{"compound": "Ir4PdAuZn6", "space_group": "I4/mmm", "system": "+2% uniaxial strain along [001]", "method": "vdW-DF3-opt2", "average volume per atom [Å3/atom]": 14.0}
{"compound": "orthorhombic FeCrB2", "space_group": "No. 38", "method": "HSE", "remark": "doubtful", "average volume per atom [Å3/atom]": 8.3}